Task: estimate the r²SCAN on HSE06 geometries result for Al on Ti's site next to Y on Ti's site in anatase TiO2 in I41/amd (charge -1, spin 1/2, about Cs symmetry, nucleus: Al with 6 O at 1.85 to 2.03 Å, part of the defect, 2.03 Å from the atom with the most spin) (remark: this charge is never the stable one).
Answer: quadrupole coupling constant CQ(²⁷Al) -4.66 MHz and spin density integrated over the atom's Voronoi cell -0.007 electrons

Q: What does DD-PBE0 on HSE06 geometries give for the carbon–oxygen complex (C_N–O_N) in wurtzite AlN (charge -1, spin 1/2, about Cs symmetry, nucleus: Al with 4 N at 1.89 to 1.93 Å, 2.94 Å from the atom with the most spin) (remark: this charge is never the stable one)?
A: The quadrupole coupling constant CQ(²⁷Al) is -2.74 MHz and the spin density integrated over the atom's Voronoi cell is 0.056 electrons.

Q: What does PBEsol on HSE06 geometries give for rhodium in an interstitial position in alpha-Al2O3 in R-3c, rhombohedral (charge 0, spin 1/2, about C1 symmetry, nucleus: Al with 6 O at 1.85 to 1.97 Å, 3.99 Å from the atom with the most spin)?
A: The quadrupole coupling constant CQ(²⁷Al) is 1.69 MHz and the spin density integrated over the atom's Voronoi cell is 0.006 electrons.

Task: estimate the DD-PBE0 on HSE06 geometries result for an aluminum dopant on a silicon site in tetragonal ZrSiO4 in I41/amd, tetragonal (charge +1, spin 1, about C2 symmetry, nucleus: Al with 4 O at 1.68 to 1.79 Å, part of the defect, 1.79 Å from the atom with the most spin) (remark: a lower, rearranged state exists).
Answer: quadrupole coupling constant CQ(²⁷Al) -19.5 MHz and spin density integrated over the atom's Voronoi cell -0.005 electrons

Task: estimate the DD-PBE0 on HSE06 geometries result for the aluminum–titanium complex (Al_Mg–Ti_Mg) in rock-salt MgO (charge +1, spin 1, about C2v symmetry, nucleus: Al with 6 O at 1.95 to 1.97 Å, part of the defect, 3.0 Å from the atom with the most spin).
Answer: quadrupole coupling constant CQ(²⁷Al) 0.91 MHz and spin density integrated over the atom's Voronoi cell 0.004 electrons

Task: estimate the r²SCAN on HSE06 geometries result for the aluminum–aluminum complex (Al_Y–Al_Y) in cubic Y2O3 in Ia-3, cubic (charge -1, spin 1/2, on the Y site with 6 O at a mean 2.28 Å and the Y site with 6 O at a mean 2.28 Å, about C1 symmetry, nucleus: Al with 4 O at 1.81 to 1.89 Å, part of the defect, 6.27 Å from the atom with the most spin).
Answer: quadrupole coupling constant CQ(²⁷Al) -5.87 MHz and spin density integrated over the atom's Voronoi cell 0.000 electrons